Formula  Symmetry  Case  Functional  Electron effective mass [m₀]
Cd5 Mg1 S5 Se1  P3m1  pressurized to 0.5 GPa  DFT (PBE)  0.14
As2 B3 In1 N2  Imm2  -  r2SCAN+D3(BJ)  0.72
Al2 N6 Sc3 Y1  C2  -  DFT (PBEsol)  0.30
Ge3 O7 Sn1  C2  -  vdW-DF-cx  1.16